First-principles data

We ran rev-vdW-DF2 on Al(CH₃)₂ adsorbed on Al/Ni-terminated NiAl(110) precovered with 2.4 dmap per nm² (1.64 nm² cell, dmap: 1-dimethylamino-2-propoxide) (remark: the layer rearranges into a higher form than its reference, and a lower one may exist; the layer has a lower arrangement that the search missed) and found that its shortest bond from adsorbate Al to surface Ni is 2.47 Å, its shortest bond from adsorbate Al to surface Al is 3.00 Å, its longest Al-C bond length within the adsorbate is 2.01 Å and its longest C-H bond length within the adsorbate is 1.11 Å.